When HoSe (I4/mmm) (+2% uniaxial strain parallel to [100]) is calculated with GAM, the magnetic moment per atom is 0.0 μB per atom.
When Mn2MoN (P-6m2) is calculated with PBEsol, the magnetic moment per atom is 0.1 μB per atom.
When Ti2Cu3Al (Cmmm) is calculated with PBEsol+SOC, the magnetic moment per atom is 0.2 μB per atom.
When Ag2MoBr6 (R-3) (+1% uniaxial strain parallel to [11-20]) is calculated with BEEF-vdW, the magnetic moment per atom is 0.2 μB per atom.